r2SCAN on HSE06 geometries gives the complex formed by the Cu interstitial and Ga replacing Al (Cu$_{\mathrm{i}}$–Ga$_{\mathrm{Al}}$) in alpha-aluminum(III) oxide (No. 167) (charge 0, spin 1/2, about C3 symmetry, nucleus: Al with 6 O at 1.85 to 2.00 Å, 2.79 Å from the atom with the most spin, mean of 3 alike) (remark: this charge is never the stable one) a quadrupole coupling constant C$_Q$(²⁷Al) of -3.75 MHz and a spin density integrated over the atom's Voronoi cell of -0.001 electrons.

HSE06 hybrid DFT gives the complex formed by Ti replacing Al and Hf replacing Al (TiAl–HfAl) in AlN (aluminium nitride) (charge -1, spin 3/2, about C1 symmetry, nucleus: Al with 4 N at 1.85 to 1.92 Å, 2.93 Å from the atom with the most spin) (remark: the ground state is unsure) a quadrupole coupling constant C$_Q$(²⁷Al) of -4.38 MHz, an EFG asymmetry (V$_{xx}$ − V$_{yy}$)/V$_{zz}$ of 0.63, a spin density integrated over the atom's Voronoi cell of 0.114 electrons, a net s-electron spin within the atom's projector augmented-wave sphere of 0.001 electrons, a PAW-sphere p spin population of the atom of 0.011 electrons and a N$_d$↑ − N$_d$↓ in the atom's PAW sphere of 0.015 electrons.